Calculated properties

* Zn2SiO4 glass, reaction Zn-O + CH3OH → Zn-OCH3 + H-O of one molecule with one Zn-O bond, for one 1.97 Å Zn–O linkage taken as typical, its attacked Zn having 4 bonds to O and its outgoing O having 1 to Si and 2 to Zn, at 117° and 130° to the linkage: transition-state theory on r²SCAN+rVV10 (remark: not checked against measurements; a learned potential made the glass; other bonds change too; the search is unsure in glasses with a metal; rough, as the saddle's unstable mode wasn't resolved; leaves out any barrier to the bond's final parting; includes a lasting rearrangement of the glass; no tunnelling or back reaction) log10 of the rate per bond in s⁻¹ (in equilibrium with the gas at 1 bar, 400 °C) -14.5, log10 of the rate per bond in s⁻¹ (in equilibrium with the gas at 1 bar, 900 °C) -6.9
* amorphous mixed oxide of indium, gallium and zinc in the atomic proportions 4:1:1, O atom (bonded to 1 In, 1 Ga and 1 Zn; 3.36 Å from the defect) at an O vacancy (charge 0; the missing O was bonded to 3 In and 1 Zn; nearest metals In at 1.9 Å, In at 2.2 Å, Zn at 2.5 Å, In at 2.6 Å and Ga at 3.2 Å): LAK on r²SCAN geometries (remark: such values missed their lab check; a learned potential made the glass) quadrupole coupling C_Q of ¹⁷O 4.36 MHz
* rutile SnO2 (space group P42/mnm), In on Sn's site next to Nb on Sn's site, charge +1, spin 1/2, about Cs symmetry, nucleus: Sn with 6 O at 2.05 to 2.11 Å, 4.9 Å from the atom with the most spin, mean of 2 alike: PBEsol on HSE06 geometries (remark: the isotropic part lacks core polarization) isotropic ¹¹⁹Sn hyperfine coupling a 22.3 MHz, axial ¹¹⁹Sn hyperfine coupling b (A∥ = a + 2b) -0.22 MHz
* reaction CH3* → CH2* + H* on Si-terminated MnP-type RhSi(011) (axes b < a < c) precovered with 8.8 CH3 per nm², periodic surface cell of 1.58 square nanometres: rev-vdW-DF2 (remark: the layer has a lower arrangement that the search missed; counts from the reactant's rearranged layer; the search may have missed a lower arrangement of the layer) C-H distance in the transition state (breaking bond) 1.92 Å, magnitude of the transition state's imaginary frequency (rigid slab) 367 cm-1, net Bader charge on the adsorbate in the transition state -0.28 e, zero-point correction to the forward barrier -0.12 eV
* hydroxylated anatase TiO2 (001) facet with 4.7 singly coordinated OH groups per nm², F atom (bonded to Mo, and to Ti of the surface; F-Mo 2.06 Å, F-surface Ti 2.07 Å) of intact adsorbed MoF6, surface coverage 0.78 nm⁻²: PBEsol ΔSCF on r²SCAN+rVV10 geometries (remark: not checked against measurements; the real surface's full reconstruction is left out; at best metastable, as a reacted form is lower) core-level F 1s binding-energy shift (relative to F bonded to Mo in gaseous MoF6) -2.60 eV
* MgO (space group Fm-3m), sodium–sodium complex (Na_Mg–Na_Mg), charge -1, spin 1/2, about C2v symmetry, nucleus: Mg with 6 O at 2.07 to 2.19 Å, 4.49 Å from the atom with the most spin, mean of 2 alike: HSE06 (remark: HSE06, which gave the structure, may spread the hole too far) quadrupole coupling eQVzz/h of ²⁵Mg 3.62 MHz, field-gradient asymmetry η 0.01, net spin on the atom (in its Voronoi cell) 0.001 electrons
* rearranged model of OH-containing a-Ta2O5 with HCl adsorbed at an areal density of 3.1 nm⁻², removal of one surface atom as H2O(g), in-plane supercell area: 1.27 nm2: RPBE//r²SCAN+rVV10 (remark: not checked against measurements; an upper bound; one patch of a glass that a learned potential made; the starting surface has a lower form) removal energy (at the easiest site found, with any ligands taken from the surface) 0.40 eV
* amorphous In-Ga-Zn oxide (In:Ga:Zn = 10:1:1), O atom (bonded to 3 In and 1 Zn at 2.02 to 2.16 Å), defect-free, quenched sample 6: LAK on r²SCAN geometries (remark: such values missed their lab check; a learned potential made the glass; the sign means little, as η is near 1) quadrupole coupling C_Q of ¹⁷O -1.16 MHz